Calculated properties

compound	space group	expt.	functional	formation energy [eV per atom]
V3Mn2	R-3m	-	DFT-r2SCAN	-0.1
Ca3Sn2O7	Amm2	-	DFT-r2SCAN	-2.6
Fe2O3	C2/m	Fe2O3 (hematite, R-3c): formation enthalpy -196.8 kcal/mol (298 K)	DFT-HSE06	-1.7
ErScNi	Pnma	-	DFT-r2SCAN	-0.3
BaPd7ClF15	Pm	-	r²SCAN0	-1.9
CsSc3Te5	P21/m	-	r²SCAN+rVV10	-1.5
Bi26ThTe11Se8S3	R3	-	vdW-DF-cx	-0.3
Hf2Ta2AlC3	P63/mmc	-	DFT-r2SCAN	-0.8